Simulation summary

crystal  space group  case  functional  remark  calculated band gap Eg [eV]  lab value
Al4Mg2Sr3  #12  -  vdW-DF3-opt1  -  0.00  -
(11-20) V2BaF6 surface  #162  thickness t = 11.0 Å  hybrid DFT (HSE06)  not the ground state  2.69  -
BaTiO3 (barium titanate)  #12  (001)-oriented surface, thickness t = 12.1 Å  hybrid DFT (HSE06)  -  5.09  bulk BaTiO3 (perovskite, P4mm): band gap = 3.3 eV (approximate)
RuGdO4  #14  -  DFT (PBEsol)  not the ground state  0.00  -
(110) PtFeSc2 surface  #123  thickness t = 6.7 Å  DFT (r2SCAN)  -  0.00  -
Co2NiB  I-4  (100) surface, 8.4 Å film  HISS  -  0.00  -
ordered Ta0.5Nb0.5Ru3  #123  -  WC  -  0.00  -
vacancy-ordered double perovskite Cs2SnBr6  Fm-3m  -  PBE0@PBE  -  3.23  -